Crystal; Space group; Case; Functional; Remark; Result; experiment
CdI2-type silicon disulfide; -; under +4.5% shear between [0001] and [1-100]; AK13; -; theoretical Eg (direct) 2.883 eV; -
ordered Mg₀.₂Cd₀.₄Hg₀.₄Te; Cm; -; hybrid DFT (HSE06); -; theoretical Eg (direct) 1.126 eV; -
indium gallium oxide InGaO₃; P6₁; uniaxial [0001] strain of -1%; hybrid DFT (HSE06); -; "theoretical Eg (direct) 3.661 eV; strain energy 0.418 meV per atom; σ_uniaxial (tensile > 0) -0.790 GPa"; unstrained InGaO3 (β-Ga2O3 type, C2/m): band gap 3.3 eV (approximate)
FeSi2; Cmce; -3% biaxial strain in the (010) plane, other dimensions held; DSH; -; theoretical Eg (direct) 1.676 eV; unstrained FeSi2 (beta, Cmce): smallest direct gap 0.85 eV (optical)
ordered AlP₀.₅As₀.₅; Pmn2₁; uniaxial [010] strain of +2.4%; GW (G0W0@HSE06); -; theoretical Eg (direct) 2.575 eV; -
InSiTe₃; -; sheet, in-plane εxx = εyy = +1.5%; hybrid DFT (HSE06); -; "theoretical Eg (direct) 1.531 eV; mh* (harmonic average over directions) 0.362 mₑ; strain energy 4.175 meV per atom; average in-plane stress (tensile positive) 1.032 N/m"; -
NaCaHfNbO₆; F-43m; lattice fixed to that of NaSrHfNbO₆; HSE06@PBE; -; theoretical Eg (direct) 4.409 eV; -
magnesium tin zinc selenide Mg₂SnZnSe₄; C2/m; -; GW (G0W0@r²SCAN); -; theoretical Eg (direct) 2.034 eV; -
cadmium calcium oxide Cd₃CaO₄; Cmmm; +1% biaxial (001) strain at constant perpendicular cell length; B1WC; -; theoretical Eg (direct) 1.310 eV; -
Yb₄Sb₂O; I4/mmm; lattice fixed to that of Yb₄As₂O; hybrid DFT (HSE06); 4f levels left out; "theoretical Eg (direct) 1.173 eV; median photon energy hν for optical transitions 4.563 eV"; -
rubidium yttrium indium iodide RbYIn₂I₆; R3; -; evGW0@r²SCAN; -; theoretical Eg (direct) 4.609 eV; -
HgSb₂SeSCl₂; Cm; +2% (100) biaxial strain; hybrid DFT (HSE06); -; theoretical Eg (direct) 1.989 eV; -
KIF; I4/mmm; -; hybrid DFT (HSE06); -; "theoretical Eg (direct) 2.470 eV; single-crystal elastic constant C11 35.38 GPa; single-crystal elastic constant C12 3.51 GPa; single-crystal elastic constant C13 12.45 GPa; single-crystal elastic constant C33 59.96 GPa; single-crystal elastic constant C44 -1.47 GPa"; -
ordered BeSiP₁.₅Sb₀.₅; C2; -; sX-LDA; -; "theoretical Eg (direct) 1.115 eV; mh* (harmonic average over directions) 0.307 mₑ"; -
Cd₅Hg₂STe₆; Cm; +1.2% (001) biaxial strain; GW (G0W0@r²SCAN); -; theoretical Eg (direct) 0.951 eV; -
selenium disulfide; R-3m; -; HSE06+D3(BJ); -; theoretical Eg (direct) 1.494 eV; -
ordered Hf₀.₅Zr₀.₅O₂; Cmmm; -; DFT (PBEsol); -; theoretical Eg (direct) 3.614 eV; -
Na5HCl4; I4/mmm; -; AM05; -; theoretical Eg (direct) 4.471 eV; -
C₅₂H₄₆O₄; P-1; under 2 GPa; HSE06+D3(BJ); -; theoretical Eg (direct) 2.627 eV; -
HgWO4; I41/a; -; r²SCAN0; -; theoretical Eg (direct) 4.596 eV; -
CaSbO3; C2/m; -; M11-L; -; theoretical Eg (direct) 2.326 eV; -
Mg₃SnSe₂Te₂; R3m; -; hybrid DFT (HSE06); -; theoretical Eg (direct) 1.719 eV; -
intermetallic Be₈CoIrAl₂; P-4m2; -; hybrid DFT (HSE06); -; "theoretical Eg (direct) 0.886 eV; median photon energy hν for optical transitions 3.679 eV"; -
GaBP2; P3m1; +0.8% biaxial strain in the (11-20) plane; M08-HX; -; theoretical Eg (direct) 3.612 eV; -